Simulation summary

ωB97X-D3(BJ) predicts that gaseous Pt(vtms)(CO)2⁺ (doublet, cation of: dicarbonyl(vinyltrimethylsilane)platinum) has a shortest Pt-C distance (center to ligand) of 1.955 Å, a longest Pt-C distance (center to ligand) of 2.233 Å, a C-Pt-C angle of 98 degrees, a smallest C-Pt-vtms angle of 107 degrees and a largest C-Pt-vtms angle of 154 degrees.